DFT results

tungsten tantalum sulfide (WTaS$_4$) (P$\bar{6}$m2, No. 187), point defect Sb$_{S}$ (next to 3 W), 1 in 16; SevenNet-l3i5 (machine-learned potential) (remark: doubtful: it includes the strain energy of another functional's geometry); substitution energy: 1.78 eV
δ-molybdenum mononitride (P6$_3$mc, No. 186), neutral point defect O$_{i}$, 32-atom cell, N-rich; r2SCAN (remark: doubtful: it includes the strain energy of another functional's geometry); defect formation energy: 4.17 eV
ordered AlP$_{0.8}$As$_{0.2}$ (I$\bar{4}$, No. 82); revPBE (remark: doubtful: it includes the strain energy of another functional's geometry); energy of formation: -0.60 eV/atom
Br2 Cl6 Li6 V1 (Fm$\bar{3}$m, No. 225); PET-OMat-S (machine-learned potential); volume: 19.6 Å³/atom
chromium tribromide (R$\bar{3}$, No. 148), 2D sheet, 2 layers; SCAN; largest spin moment on one atom: 2.775 μB
potassium tetrafluoropalladate(II) (I4/mmm, No. 139), (001) surface, 19.2 Å film; PBE; work function: 3.01 eV
WSeTe (Pnma), sheet, 1 layer; PBE+D3(BJ); calculated band gap: 1.39 eV
potassium manganese sulfide (K$_2$MnS$_2$) (Ibam, No. 72), point defect As$_{S}$, 25% As; r²SCAN+rVV10 (remark: not the ground state); net spin moment of the cell: 9 μB; largest spin moment on one atom: 4.213 μB
ordered PbSnS$_{1.5}$Se$_{0.5}$ (P1, No. 1), neutral point defect S$_{Se}$, 32-atom cell, from the pure elements; PBEsol; defect formation energy: -0.07 eV
Pt6 S1 Te5 (Cm, No. 8), (010) surface, 11.7 Å film; PBE; work function: 4.79 eV
ordered PdTeSe$_{0.5}$S$_{0.5}$ (P3m1, No. 156); rev-vdW-DF2; density of states within about 0.4 eV of the Fermi level: 0.459 states/eV per atom
aluminum nitride, (10$\bar{1}$0) surface, 8.1 Å film; PBE; ionization energy: 5.63 eV; vs measured: AlN (P63mc): ionisation energy = 9.5 eV (air-exposed epitaxial film, unchanged after sputter and anneal, synchrotron ARUPS)
ordered PtGe$_{0.5}$Si$_{0.5}$, (010)-oriented film, about 12 Å thick (on the ordered crystal's own axes), with Sn for the outermost Ge; PBE; density of states within about 0.2 eV of the Fermi level: 0.437 states/eV per atom
TaWMo (Cmmm), (010) surface, 20.3 Å film; PBE; surface energy: 2.97 J/m2
yttrium scandium aluminum nitride (YSc$_3$AlN$_5$) (Cm, No. 8), neutral point defect N$_{i}$, 30-atom cell, from the pure elements; LDA (remark: doubtful: it includes the strain energy of another functional's geometry); defect formation energy: 0.61 eV
PtAu3 (C2/m), (010) surface, 5.7 Å film; EAM (force field); surface energy: 0.72 J/m2